- ordered In0.5Ga0.5O (R-3m, #166): r²SCAN+D4 formation energy from the elements -1.7 eV per atom
- ZrSiC2 (P3m1, #156), neutral C-site vacancy (V_{C}) (site 4 of 8), 48-atom host supercell: DFT-PBEsol mean outward NN displacement Δr around the defect -0.125 Å, displacement d_max of the most displaced host atom 0.137 Å
- Ba2Ca2PBiO (I4mm), neutral Ba vacancy (14-fold site), 35-atom cell, from the pure elements: DFT-r2SCAN (remark: doubtful) defect formation energy 4.1 eV
- RuMoNb3 (Cmcm, #63): vdW-DF-cx (remark: doubtful: it includes the strain energy of another functional's geometry) formation energy from the elements -0.2 eV per atom
- Al3Co2Nb (P4/mmm, #123), (110) slab, slab thickness = 4.0 Å: DFT-r2SCAN surface energy γ 2.2 J/m^2
- pseudo-hollandite Cr5TlS8, neutral S-site vacancy (V_{S}) (site 1 of 4), 28-atom supercell, elemental reference states: MACE-MPA-0 (machine-learned potential) (remark: not the ground state) defect formation energy 2.3 eV
- BaSF (C2/m), (100) surface, 8.8 Å film: DFT-HSE06 ionization energy 3.8 eV
- In2NiCo5 (I4/mmm, #139): DFT-HSE06 (remark: doubtful: it includes the strain energy of another functional's geometry) energy of mixing ΔE_mix (reference states: Ni3In and Co3In, both in space group Pm-3m) 29.09 meV per atom
- ZnPt2Ge2, film, in (11-20) orientation,, ca. 9 Å thick, in the ordered crystal's own setting, outermost Pt sites occupied by Pd: DFT-HSE06 electron work function 4.5 eV
- Hf3GeO8 (I-42m), In substituting for Hf (8-fold site), 1 in 12: DFT-HSE06 calculated widest DOS gap near the Fermi level EF 5.643 eV, calculated energy gap between occupied and unoccupied states 0.000 eV, cell spin magnetic moment 1 μ_B, highest spin magnetic moment among all atomic sites 0.100 μ_B
- GaIn4P4Sb (Imm2, #44): DFT-r2SCAN (remark: doubtful) directionally averaged hole effective mass (harmonic mean) 0.134 m_0
- Zr3PbBa2O9 (C2, #5): HSE06+BSE RI at 589 nm (incl. excitons) 2.338
- Zn3BeTe4 (P-43m, #215), Sb-for-Te substitution (Sb_{Te}), 1-in-16 replacement: DFT-r2SCAN cell length a 5.995 Å, ⟨dNN⟩ (dopant site, 4-fold coordination) 2.540 Å, change in average atomic volume -0.258 %
- Cd5SSeTe3 (R3m, #160), (11-20) slab, slab thickness = 8.9 Å: DFT-HSE06 calculated band-gap energy 2.2 eV
- K2FeNiCl6 (C2): SevenNet-0 (machine-learned potential) ΘD (elastic) 121.4 K
- AuCsTeSe2 (C2/c, #15), (001) slab, slab thickness = 14.5 Å: DFT-PBEsol ionization energy 4.7 eV
- TiPtO4 (I41md), (110) surface, 13.8 Å film: MACE-MPA-0+D3(BJ) (machine-learned potential) surface energy γ 1.7 J/m^2
- CdTlNaTe2 (C2/m, #12), neutral interstitial Li (Li_{i}), 30-atom supercell, elemental reference states: rev-vdW-DF2 (remark: doubtful: it includes the strain energy of another functional's geometry) defect formation energy -0.3 eV
- BiAg2Ca2Sb (Pmc2_1, #26): DFT-PBEsol cell volume per atom 25 Å^3/atom
- BaSr3Mg2Si4O14 (Cm): vdW-DF-C09 (remark: doubtful: it includes the strain energy of another functional's geometry) energy of mixing ΔE_mix (reference states: Ba2MgSi2O7 and Sr2MgSi2O7, both in space group P-421m) 0.529 meV per atom
- CuAu (Pm-3m, #221), Pt-for-Au substitution (Pt_{Au}), 1-in-16 replacement: HSEsol N(E) within ~0.4 eV of EF 0.222 states/eV per atom
- Nb14B13S (C2, #5): r²SCAN+SOC N(E) within ~0.4 eV of EF 0.305 states/eV per atom
- Ni3RuGe2 (Pmc2_1, #26): MS-PBEl (remark: doubtful: it includes the strain energy of another functional's geometry) formation energy from the elements -0.3 eV per atom
- ScAlN2 (Pmc21), Ge substituting for Al, 1 in 8: DFT-PBEsol substitution energy 3.6 eV
- PdLaSi (P2_13, #198), Ba-for-La substitution (Ba_{La}), 12.5% Ba doping: DFT-r2SCAN N(E) within ~0.4 eV of EF 0.510 states/eV per atom
- Al7In4GeP12 (P1, #1), two widely spaced dopants: r²SCANh (remark: doubtful: it includes the strain energy of another functional's geometry) pair interaction energy (negative = attractive) -0.239 eV
- Sn2AsTe (R3m, #160), Ge-for-As substitution (Ge_{As}), 1-in-7 replacement: SG4 N(E) within ~0.4 eV of EF 0.442 states/eV per atom
- CoHfGe2 (P4/nmm, #129): r²SCAN+rVV10 formation energy from the elements -0.5 eV per atom
- In6Ir4Sr (I-42m, #121): MS0 (remark: doubtful: it includes the strain energy of another functional's geometry) formation energy from the elements -0.2 eV per atom
- Ga5AsNSb3 (Cm): DFT-r2SCAN cell volume per atom 23 Å^3/atom
- BiIn5Au6 (R32, #155): DFT-r2SCAN cell volume per atom 23 Å^3/atom
- CuNi5Ge2 (Pbam, #55), neutral Cu-site vacancy (V_{Cu}), 32-atom supercell, elemental reference states: DFT-HSE06 (remark: doubtful: it includes the strain energy of another functional's geometry) defect formation energy 0.9 eV